* w-AlN, Ca–Li defect pair (Ca(Al)–Li(Al)), charge -2, spin 1/2, about Cs symmetry, nucleus: Al with 4 N at 1.88 to 1.91 Å, 3.21 Å from the atom with the most spin: HSE ²⁷Al nuclear quadrupole coupling constant (NQCC) 2.49 MHz, ηQ 0.80, N↑ − N↓ in the atom's Voronoi cell -0.001 electrons